DFT results

[vdW-DF2] ordered GaSb0.5P0.5 (Pmc21, no. 26): alloy formation enthalpy from the P63mc parent compounds GaP and GaSb = 52.08 meV per atom